| compound | symmetry | system | theory | result |
|---|---|---|---|---|
| BaAl2Ge2O8 | #147 | - | rigid-ion Morse (force field) | lowest zone-center optical phonon frequency (negative if imaginary) 91.23 cm⁻¹ |
| SrCuAsF | #129 | +1.12% shear strain between [100] and [001] | r2SCAN | lowest zone-center optical phonon frequency (negative if imaginary) 63.47 cm⁻¹ |
| iodine trichloride | #2 | at 4 GPa | PBEsol+D3 | lowest zone-center optical phonon frequency (negative if imaginary) 63.76 cm⁻¹ |
| TiTaWAl | #47 | - | PET-MAD-S 1.6 (machine-learned potential) | lowest zone-center optical phonon frequency (negative if imaginary) 106.3 cm⁻¹ |
| Pd3Au | #139 | -2.25% biaxial strain in the (100) plane | HSE12 | lowest zone-center optical phonon frequency (negative if imaginary) 112.2 cm⁻¹ |
| zircon-type lutetium orthovanadate | - | at 6 GPa | r2SCAN | lowest zone-center optical phonon frequency (negative if imaginary) 52.36 cm⁻¹; ⟨ε_∞⟩ 4.219; static refractive index n(0) averaged over directions 2.054; extraordinary minus ordinary refractive index 0.172 |
| Ti4Fe | I4/m | +1.6% biaxial strain in the (001) plane, other dimensions held | PBEsol | lowest zone-center optical phonon frequency (negative if imaginary) 86.95 cm⁻¹ |
| Cs2Li4Br5Cl | I-42m | +2.4% shear strain between [100] and [001] | PBEsol | lowest zone-center optical phonon frequency (negative if imaginary) 45.92 cm⁻¹; ⟨ε_∞⟩ 2.977; static refractive index n(0) averaged over directions 1.726 |
| Mg2Cd4S3Se3 | #156 | at 1.5 GPa | PBEsol | lowest zone-center optical phonon frequency (negative if imaginary) 22.20 cm⁻¹ |
| RbBa2TaO5 | #71 | -1.6% biaxial strain in the (010) plane | r²SCAN+D3(BJ) | lowest zone-center optical phonon frequency (negative if imaginary) 63.19 cm⁻¹; ⟨ε_∞⟩ 3.899; static refractive index n(0) averaged over directions 1.975 |
| cobalt digermanide | #64 | - | HSE06 | lowest zone-center optical phonon frequency (negative if imaginary) 120.3 cm⁻¹ |
| ZrTi2InC | #123 | - | PBEsol | lowest zone-center optical phonon frequency (negative if imaginary) 123.5 cm⁻¹ |